DFT results

formula	symmetry	case	functional	remark	result	experimental value
Ta5Ni2	I4/mmm	-	LDA	doubtful: it includes the strain energy of another functional's geometry	formation energy -0.1 eV/atom	-
MnP-type PdSi	Pnma	-3.6% biaxial strain in the (100) plane, other dimensions held	HSE06	-	computed band gap 0.0 eV	unstrained PdSi (B31, Pnma): band gap 0 eV (a metal, no gap)
tetragonal AlZr2Sc	I-4m2, #119	-	HSE06	-	volume 21 Å³/atom	-
orthorhombic phosphorus trioxide (P2O3)	Fdd2, #43	-	PBEsol	without LO-TO splitting	highest zone-center phonon 963 cm-1	-
hexagonal Ni5Pt	P-6m2, #187	-	OFR2	-	formation energy 0.1 eV/atom	-
kotulskite (palladium monotelluride)	-	-	PBEsol	-	density of states within about 0.2 eV of the Fermi level 0.508 states/eV per atom; mean Fermi velocity 5.911 10⁵ m/s	-
trigonal In2Sc3YN6	P3m1, #156	-	HSE06	-	lattice constant a 3.266 Å; lattice constant c 15.87 Å; density 6.087 g/cm³; mean distance to the nearest neighbour 2.289 Å; shortest distance from Y to its first shell of neighbours 2.350 Å; longest distance from Y to its first shell of neighbours 2.370 Å	-
monoclinic ZnHgSSe	Cm, #8	-	HSE06	-	volume 24 Å³/atom	-
trigonal CdSnS2	P-3m1, #164	-	AM05	doubtful: the gap is so narrow that the bands may be crossed or inverted	computed smallest direct gap 0.683 eV	-
rhombohedral Nb5VN6	R32, #155	-	LDA	-	density of states within about 0.4 eV of the Fermi level 0.185 states/eV per atom	-
Mg2SSe	I-42d	-2% biaxial strain in the (001) plane	r2SCAN	-	computed smallest direct gap 3.724 eV	-
In2GaAlP4	Cm	-	HSE06	-	highest zone-centre vibration of the computed cell 426.9 cm⁻¹	-
tetragonal SnInCo2Fe8	I4/mmm, #139	-	r2SCAN	-	volume 13 Å³/atom	-
orthorhombic Ru4Sr2Si3Ge	Amm2, #38	at 7.5 GPa	r2SCAN	-	lattice constant a 5.945 Å; lattice constant b 5.942 Å; lattice constant c 9.739 Å; density 7.109 g/cm³; mean distance to the nearest neighbour 2.523 Å; shortest distance from Ru to its first shell of neighbours 2.340 Å	-
orthorhombic PdHf2Si2	Immm, #71	-	HSE06	without LO-TO splitting	highest zone-center phonon 458 cm-1	-
orthorhombic CuRu	Amm2, #38	-	r²SCAN+rVV10	-	density of states within about 0.2 eV of the Fermi level 0.902 states/eV per atom	-